Computed values

According to rev-vdW-DF2//r²SCAN+rVV10, the reaction N-H* + SiH3(NiPr2) → N-SiH3* + HNiPr2 (first ligand exchange) on amorphous Si3N4 with 4.3 NH2 and 4.3 NH per nm² (periodic cell with a 1.16 nm² cross section) (remark: not checked against measurements; its edge-sharing tetrahedra may be unusually reactive; one patch of a glass that a learned potential made) has a reaction energy from separated reactants to separated products of -0.49 eV, an energy change on going from infinitely separated reactants to surface-bound products, before any desorb of -0.86 eV and a desorption energy of the gas-phase product of 0.37 eV. At the r²SCAN+rVV10//rev-vdW-DF2 level, the reaction Al(CH3)2Cl* + NiCl2* → Al(CH3)2Cl2* + NiCl* on Al-terminated Ni2Al3(10-11) (remark: this method puts whole depositions too far uphill) shows a reaction energy with each species adsorbed separately of 0.16 eV. At the rev-vdW-DF2 level, bond cleavage in adsorbed SiCl₃I yielding SiCl₃* + I* on the Mo/Si termination of tetragonal MoSi₂(110) (remark: not checked against measurements) shows a reaction energy with each species adsorbed separately of -0.46 eV. At the optB88-vdW//rev-vdW-DF2 level, the Rh(C₂H₄)₂* fragmentation step giving Rh(C₂H₄)* + C₂H₄* on an Rh(100) slab (remark: this method puts whole depositions too far uphill) shows a reaction energy with each species adsorbed separately of -0.06 eV. According to RPBE//rev-vdW-DF2, the reaction SiH4* → SiH3* + H* on Ru/Si-terminated CsCl-type RuSi(110) precovered with 6.2 CO per nm² (0.97 nm² cell) (remark: not checked against measurements; it may split as it lands) has a reaction energy with each species adsorbed separately of -0.25 eV. At the r²SCAN+rVV10//rev-vdW-DF2 level, the reaction cyclo[CH(SiCl₂)CHCHCHCH]* → cyclo[CH(SiCl)CHCHCHCH]* + Cl* on Si/Ti-terminated C54-TiSi₂(131) (axes a < b < c) (remark: not checked against measurements) shows a reaction energy with each species adsorbed separately of -0.50 eV. According to HSE06-D3(BJ)//r²SCAN+rVV10, the reaction O-H* + Hf(NMe2)4 → O-Hf(NMe2)3* + HNMe2 (first ligand exchange) on hydroxylated rutile SnO₂(110) (4.7 terminal OH nm⁻², 4.7 bridging OH nm⁻²) (1.29 nm² slab cell) (remark: not checked against measurements; charge probably enters the slab's conduction band, so it's sensitive to the k-mesh and method; sensitive to the slab's thickness) has a reaction energy from separated reactants to separated products of -1.91 eV and a desorption energy of the gaseous product of 0.33 eV. At the r²SCAN+rVV10//rev-vdW-DF2 level, the reaction CH3CH2I* → CH3CHI* + H* on Mo(110) precovered with 10.7 O per nm² (1.12 nm² cell) (remark: not checked against measurements; the layer rearranges into a higher form than its reference, and a lower one may exist; an adsorbed state may be short-lived; the layer rearranges into a lower form than its reference; the layer has a lower arrangement that the search missed) shows a reaction energy with each species adsorbed separately of 0.22 eV. According to r²SCAN+rVV10, the reaction SbH3(g) → SbH2* + H* (dissociative adsorption) at the two atoms of the upper terrace's last dimer (bare Si and bare Si) on clean vicinal Si(001)-2×1 with rebonded SB steps (4.73 nm² slab cell) (remark: not checked against measurements; the steps were kept buckled, though a level form with spins is lower in some methods) has a reaction energy relative to the separated reactants of -2.52 eV. At the r²SCAN+rVV10//rev-vdW-DF2 level, the reaction dmap* + HCOOH* → Hdmap* + HCOO* on Ni(111) (Hdmap: 1-dimethylamino-2-propanol, dmap: 1-dimethylamino-2-propoxide) (remark: not checked against measurements) shows a reaction energy with each species adsorbed separately of 0.24 eV. At the r²SCAN+rVV10//rev-vdW-DF2 level, the reaction WOCl₄* + Si* → WOCl₃* + SiCl* on Si-terminated tetragonal WSi₂(112) precovered with 14.5 Si per nm² (simulation cell of 1.24 nm² in the surface plane) (remark: this method puts whole depositions too far uphill; the surface itself rearranges; the layer rearranges into a lower form than its reference; the search may have missed a lower arrangement of the layer) shows a reaction energy with each species adsorbed separately of -1.05 eV. According to r²SCAN+rVV10, the reaction As-As + H2 → As-H + H-As of one molecule with one As-As bond in amorphous As2Se3 (at one 2.54 Å bond picked for a low transition state, with the attacked As bonded to 2 Se and 1 As, and the leaving As to 2 Se and 1 As at angles of 84° and 99° to the bond) (remark: this method missed its lab check on reaction energies; a learned potential made the glass) has an overall reaction energy from the free gas molecule and guest-free glass to the product (negative if downhill) of 0.76 eV. At the RPBE//r²SCAN+rVV10 level, the reaction F* + SiF3* → SiF4 (ligand's removal by a reducing agent's fragment; following SiF4 → SiF3* + F*; the grafted Si is bonded to one Al of the surface) on bare Al(111) (1.10 nm² cell) (remark: not checked against measurements; other bonds change too; the reference surface isn't in its lowest form) shows a reaction energy with products at infinite separation of -0.34 eV, a ΔE_rxn (adsorbed products, before desorption) of 0.00 eV and a desorption energy of the gaseous product of -0.34 eV. At the optB88-vdW//rev-vdW-DF2 level, the reaction CH3CHCH2* → CH3CCH2* + H* on Al/Cu-terminated θ-CuAl2(101) (remark: not checked against measurements) shows a reaction energy with each species adsorbed separately of -0.08 eV. At the rev-vdW-DF2 level, NH₃* → NH₂* + H*, Ru(10-15), 1.2 chd nm⁻² precoverage (1.69 nm² cell, chd: 1,3-cyclohexadiene) (remark: not checked against measurements) shows a reaction energy with each species adsorbed separately of -0.66 eV. According to HSE06-D3(BJ)//r²SCAN+rVV10, the reaction O-AlH2(NEtMe2)* + H2O → O-AlH(OH)(NEtMe2)* + H2 (co-reactant's ligand exchange; following O-H* + AlH3(NEtMe2) → O-AlH2(NEtMe2)* + H2; the grafted Al is bonded to one O and one OH of the surface) on hydroxyl-terminated α-Al₂O₃(0001), 15.3 bridging OH per nm² (1.37 nm² slab cell) (remark: not checked against measurements; other bonds change too) has a reaction energy from separated reactants to separated products of -1.14 eV, a reaction energy excluding product desorption (separated reactants to adsorbed products) of -1.25 eV and a desorption energy of the gaseous product of 0.11 eV.